Computed values

Formula & Space group & Method & Result \\
\hline
Cs$_{2}$Ag$_{2}$HgCl$_{6}$ & R$\bar{3}$m & r2SCAN+rVV10 & mean Bader basin volume (Cs) 40.3 Å³; mean Bader basin volume (Ag) 22.3 Å³; mean Bader basin volume (Hg) 19.5 Å³; mean Bader basin volume (Cl) 31.7 Å³ \\
Mg$_{3}$ReH$_{7}$ & P6$_{3}$/mmc & r2SCAN meta-GGA & mean Bader basin volume (Mg) 6.0 Å³; mean Bader basin volume (Re) 20.5 Å³; mean Bader basin volume (H) 9.7 Å³ \\
CuPtSbS3 & P212121 & r2SCAN meta-GGA & mean Bader basin volume (Cu) 13.2 Å³; mean Bader basin volume (Pt) 19.9 Å³; mean Bader basin volume (Sb) 21.9 Å³; mean Bader basin volume (S) 21.2 Å³ \\
Tl9BiTe6 & I4/m & r2SCAN+rVV10 & mean Bader basin volume (Tl) 29.2 Å³; mean Bader basin volume (Bi) 26.3 Å³; mean Bader basin volume (Te) 38.3 Å³ \\
La$_{2}$Mg$_{3}$Pd$_{2}$Al & Cm & r2SCAN meta-GGA & mean Bader basin volume (La) 25.8 Å³; mean Bader basin volume (Mg) 11.5 Å³; mean Bader basin volume (Pd) 37.7 Å³; mean Bader basin volume (Al) 22.0 Å³ \\
Fe2Co3Pt & P-1 & r2SCAN meta-GGA & mean Bader basin volume (Fe) 10.9 Å³; mean Bader basin volume (Co) 11.1 Å³; mean Bader basin volume (Pt) 17.6 Å³ \\
Nb$_{12}$MoSn$_{3}$ & Pmmm & r2SCAN meta-GGA & mean Bader basin volume (Nb) 17.2 Å³; mean Bader basin volume (Mo) 20.2 Å³; mean Bader basin volume (Sn) 22.5 Å³ \\
C$_{19}$H$_{18}$O$_{2}$ & P2$_{1}$ & r2SCAN+rVV10 & mean Bader basin volume (C) 10.6 Å³; mean Bader basin volume (H) 6.5 Å³; mean Bader basin volume (O) 17.7 Å³ \\
ZrNi$_{2}$Ir & P4/mmm & r2SCAN meta-GGA & mean Bader basin volume (Zr) 11.6 Å³; mean Bader basin volume (Ni) 12.3 Å³; mean Bader basin volume (Ir) 19.1 Å³ \\
MoO6Sr2U & P2_1/c & r2SCAN+U & mean Bader basin volume (Sr) 16.6 Å³; mean Bader basin volume (U) 15.0 Å³; mean Bader basin volume (Mo) 12.4 Å³; mean Bader basin volume (O) 13.9 Å³ \\
YAu$_{2}$Si$_{2}$ & P4/nmm & r2SCAN meta-GGA & mean Bader basin volume (Y) 15.8 Å³; mean Bader basin volume (Au) 23.5 Å³; mean Bader basin volume (Si) 15.0 Å³ \\
Gd2VO4(PO4) & I-4m2 & r2SCAN meta-GGA & mean Bader basin volume (Gd) 13.9 Å³; mean Bader basin volume (V) 7.3 Å³; mean Bader basin volume (P) 2.8 Å³; mean Bader basin volume (O) 14.9 Å³ \\
Ca$_{8}$Pt$_{2}$In & C2/m & r2SCAN meta-GGA & mean Bader basin volume (Ca) 18.8 Å³; mean Bader basin volume (Pt) 59.1 Å³; mean Bader basin volume (In) 70.8 Å³ \\
Ca2Ag2Al & C2/m & r2SCAN meta-GGA & mean Bader basin volume (Ca) 16.0 Å³; mean Bader basin volume (Ag) 36.0 Å³; mean Bader basin volume (Al) 18.8 Å³ \\
TaW & C2/m & r2SCAN meta-GGA & mean Bader basin volume (Ta) 15.8 Å³; mean Bader basin volume (W) 17.9 Å³ \\
TlAg$_{6}$O$_{8}$(NO$_{3}$) & Fmm2 & r2SCAN meta-GGA & mean Bader basin volume (Tl) 15.8 Å³; mean Bader basin volume (Ag) 15.8 Å³; mean Bader basin volume (N) 5.9 Å³; mean Bader basin volume (O) 11.9 Å³ \\
Sr4Pt2Bi5 & P2/m & r2SCAN+rVV10 & mean Bader basin volume (Sr) 20.3 Å³; mean Bader basin volume (Pt) 30.6 Å³; mean Bader basin volume (Bi) 39.7 Å³ \\
RuPd$_{2}$Al$_{3}$ & P4/mmm & r2SCAN meta-GGA & mean Bader basin volume (Ru) 23.1 Å³; mean Bader basin volume (Pd) 21.2 Å³; mean Bader basin volume (Al) 5.8 Å³ \\
Cu$_{2}$SBr$_{2}$ & C2/m & r2SCAN meta-GGA & mean Bader basin volume (Cu) 14.6 Å³; mean Bader basin volume (S) 25.2 Å³; mean Bader basin volume (Br) 31.8 Å³ \\
NiCuGa & Cm & r2SCAN meta-GGA & mean Bader basin volume (Ni) 12.0 Å³; mean Bader basin volume (Cu) 11.5 Å³; mean Bader basin volume (Ga) 12.1 Å³ \\
Ba$_{2}$LaIn$_{2}$Sb$_{4}$ & C2/m & r2SCAN+rVV10 & mean Bader basin volume (Ba) 30.6 Å³; mean Bader basin volume (La) 24.4 Å³; mean Bader basin volume (In) 25.6 Å³; mean Bader basin volume (Sb) 44.0 Å³ \\
CaNiSiN & P4/nmm & r2SCAN meta-GGA & mean Bader basin volume (Ca) 12.2 Å³; mean Bader basin volume (Ni) 14.2 Å³; mean Bader basin volume (Si) 11.4 Å³; mean Bader basin volume (N) 17.9 Å³ \\
Y$_{2}$Fe$_{2}$RhIr$_{2}$B$_{4}$ & Fmmm & r2SCAN meta-GGA & mean Bader basin volume (Y) 14.1 Å³; mean Bader basin volume (Fe) 11.7 Å³; mean Bader basin volume (Rh) 16.7 Å³; mean Bader basin volume (Ir) 17.4 Å³; mean Bader basin volume (B) 9.2 Å³ \\
C$_{16}$H$_{19}$NO$_{3}$S & P2$_{1}$ & r2SCAN+rVV10 & mean Bader basin volume (C) 9.6 Å³; mean Bader basin volume (H) 6.5 Å³; mean Bader basin volume (O) 18.3 Å³; mean Bader basin volume (N) 10.7 Å³; mean Bader basin volume (S) 5.4 Å³ \\